DFT results

formula  system  method  average O-Ru bond length to the surface before the kick [angstrom]  q(O) of the kicked atom (Bader partitioning, before recoil) [e]  pre-recoil average Bader net charge of the ruthenium atoms bonded to it [e]
pristine Ru(10-10) after an uptake of 1.1 O atoms nm⁻²  recoil ejection of O from the surface, outermost O atom with 3 O-Ru bonds to the surface, recoil along the outward surface normal, 0.92 nm² cell, 0 K  DFT (r2SCAN)  2.02  -0.84  0.22